crystal  case  method  remark  result
OH-terminated α-cristobalite SiO<sub>2</sub>(101) with 4.9 OH nm⁻² as single silanols  reaction O-Al(OMe)2* + H2O → O-Al(OH)(OMe)* + MeOH (co-reactant's ligand exchange; following O-H* + Al(OMe)3 → O-Al(OMe)2* + MeOH; the grafted Al is bonded to one O and one OH of the surface), 1.63 nm² cell  r2SCAN+rVV10  -  energy of the slab's highest occupied state with respect to vacuum after reaction and desorption of any gaseous byproduct -7.33 eV; lowest unoccupied orbital energy of the slab on the vacuum scale after the step, once any gaseous product has left -1.89 eV; change in slab dipole per cell along the outward normal from before to after the step, once any volatile product has left -0.07 e Å
Si<sub>0.5</sub>Ge<sub>0.5</sub>(100)(2×1) with two F per dimer (one on each atom)  etch step (*Si)GeF3 + *Ge-F → *Si + *Ge + GeF4(g) (GeF4 leaving, with a neighbour's F; once the site has reacted with 2 F2), at the Ge that starts bonded to F at 1.70, F at 1.76, F at 1.76, F at 2.27 and Si at 2.37 Å, whose 2.37 Å bond breaks, 1.22 nm² cell  r2SCAN+rVV10  its k-points omit Γ, so the gap may be too wide; may include the relief of strain in an etched pit; one random arrangement of the alloy  slab HOMO energy vs. vacuum after reaction, with any gas-phase product removed -6.91 eV; bottom of the slab's unoccupied states relative to vacuum at the end of the step, with any evolved gas removed -6.23 eV
amorphous Si3N4 with 4.3 NH2 and 4.3 NH per nm²  etch step (*N)3SiF + HF(g) → (*N)2SiF2 + *NH (HF breaking the Si-N back bond, with a neighbouring group of the surface as the proton's relay), at the Si that starts bonded to F at 1.60, N at 1.73, N at 1.76 and N at 1.78 Å, whose 1.78 Å bond breaks, 1.16 nm² cell  r2SCAN+rVV10  one patch of a glass that a learned potential made; one site of one small amorphous model; the surface is metastable, as it has a lower form  vacuum-aligned HOMO level of the starting slab -4.91 eV; position of the slab's lowest empty level prior to reaction, with the vacuum level set to zero -1.03 eV
H-covered Si(110) with one adatom bound to each topmost Si  etch step (*Si)(*SiH)2SiH + NF2(g) → (*Si)(*SiH)2Si• + NHF2(g) (NF2• taking H), 1.25 nm² cell  r2SCAN+rVV10  its k-points omit Γ, so the gap may be too wide  vacuum-aligned HOMO level of the starting slab -5.31 eV; position of the slab's lowest empty level prior to reaction, with the vacuum level set to zero -3.23 eV; slab HOMO energy vs. vacuum after reaction, with any gas-phase product removed -5.07 eV